Computed values

| compound | symmetry | theory | ratio of bulk to shear moduli (K/G) | P-wave velocity VP [km/s] | transverse elastic wave velocity vt [km/s] | vm [km/s] | Debye characteristic temperature [K] | κph,min [W m-1 K-1] |
|---|---|---|---|---|---|---|---|---|
| Hg₄BeSe₅ | I4̄, no. 82 | r²SCAN+rVV10 | 3.26 | 3.24 | 1.51 | 1.70 | 171 | 0.40 |